First-principles data

Compound	Symmetry	Method	Magnetic moment per atom [Bohr magnetons per atom]
MnAu14Zn	Amm2	r²SCAN	0.00
chromium protactinium oxide (CrPaO4)	Pbcn, #60	r²SCAN+U	0.00
lithium silver plutonium chloride (LiAgPuCl6)	P-31c, #163	r²SCAN+rVV10	0.44
AmI5	Cm	r²SCAN+rVV10	1.00